the P + Zr system (two neutral atoms in free space) (zero of energy at infinitely separated atoms, lowest electronic state obtained) was studied in scalar-relativistic PBE0 (remark: not checked against measurements), where its pair interaction energy at an interatomic distance of 0.2 Å equals 10987.8 eV, its pair interaction energy at an interatomic distance of 0.25 Å equals 6731.7 eV, its pair interaction energy at an interatomic distance of 0.3 Å equals 4391.6 eV, its pair interaction energy at an interatomic distance of 0.35 Å equals 3033.3 eV, its pair interaction energy at an interatomic distance of 0.4 Å equals 2189.2 eV and its pair interaction energy at an interatomic distance of 0.45 Å equals 1596.3 eV.